Q: What does BEEF-vdW give for an Al_{Zn} center in SrLa3Zn2 [No. 123] (1 out of 8) (remark: doubtful: it includes the strain energy of another functional's geometry)?
A: The substitution energy is -0.06 eV.

Q: What does r²SCAN+rVV10 give for Zr substituting for Ti in Ti2NbIn [Fm-3m] (1 in 16)?
A: The substitution energy is 0.25 eV.

Task: estimate the r²SCAN-L result for a Mg_{Zn} center (site 3 of 3) in Sc4AuZn3 [No. 123] (1 out of 12) (remark: doubtful: it includes the strain energy of another functional's geometry).
Answer: substitution energy 0.71 eV

Task: estimate the HSE06 result for Ir substituting for Cr in rock-salt CrN [Fm-3m] (1 in 16) (remark: not the ground state).
Answer: substitution energy 3.04 eV

Task: estimate the r2SCAN result for Co substituting for Si in Si2GeSn [Fmm2] (1 in 16) (remark: doubtful).
Answer: substitution energy 1.30 eV

Task: estimate the optB88-vdW result for a Li_{Nb} center (7-fold site) in Nb5Se4 [No. 87] (1 out of 15) (remark: doubtful: it includes the strain energy of another functional's geometry).
Answer: substitution energy -1.07 eV

Q: What does HSE06 give for a Te_{Br} center in CuGaBr4 [No. 82] (1 out of 20)?
A: The substitution energy is 1.76 eV.

Q: What does HSE06 give for a Mg_{Zn} center in BaSr2Zn [No. 12] (1 out of 8)?
A: The substitution energy is 0.27 eV.

Q: What does PBEsol give for an O_{N} center (next to 1 Li, 1 Nb and 4 Sc) in LiSc2NbN4 [No. 42] (1 out of 16)?
A: The substitution energy is -2.85 eV.

Q: What does r2SCAN give for P substituting for Ge (site 3 of 3) in Ge5Si3 [P-4m2] (1 in 20)?
A: The substitution energy is 0.62 eV.

Q: What does r²SCAN+rVV10 give for Mg substituting for Al (site 1 of 2) in defect chalcopyrite CdAl2Se4 [I-4] (1 in 10) (remark: doubtful: it includes the strain energy of another functional's geometry)?
A: The substitution energy is 1.08 eV.

Q: What does PBEsol give for Al substituting for Si in WMn2Si [P4/mmm] (1 in 8)?
A: The substitution energy is 0.39 eV.